Computed values

## ordered Nb0.25Ta0.75O2 in P4/mmm, Sc_Nb center, sublattice concentration 1/4
DFT (PBE) results
remark: doubtful
near-Fermi-level density of states (DOS, window half-width ≈ 0.4 eV): 0.805 states/eV per atom

## AcN (actinium nitride) in P63mc, Si_N center, 16.7% Si doping
LAK results
remark: doubtful: a missing or small moment may come from starting with too little spin, or none
near-Fermi-level density of states (DOS, window half-width ≈ 0.4 eV): 0.662 states/eV per atom

## W14TaMo intermetallic in I-42m
r2SCAN meta-GGA results
near-Fermi-level density of states (DOS, window half-width ≈ 0.4 eV): 0.388 states/eV per atom
mixing energy relative to W7Mo and W7Ta in the P-4m2 structure: -6.102 meV atom⁻¹

## MoN (molybdenum nitride) in P63/mmc
r2SCAN meta-GGA results
near-Fermi-level density of states (DOS, window half-width ≈ 0.4 eV): 0.378 states/eV per atom

## InPbTe2 (indium lead telluride) in R-3m
DFT (PBE) results
remark: doubtful
near-Fermi-level density of states (DOS, window half-width ≈ 0.4 eV): 0.450 states/eV per atom

## TiW in Cmmm, neutral Ti vacancy, 32-atom cell
DFT (PBE) results
near-Fermi-level density of states (DOS, window half-width ≈ 0.4 eV): 1.203 states/eV per atom

## CuBiOTe in P4/nmm
r2SCAN meta-GGA results
near-Fermi-level density of states (DOS, window half-width ≈ 0.4 eV): 0.075 states/eV per atom

## CaN2 (calcium nitride) in I4/mmm, Ta_Ca center, sublattice concentration 1/8
DFT (PBEsol) results
near-Fermi-level density of states (DOS, window half-width ≈ 0.4 eV): 0.441 states/eV per atom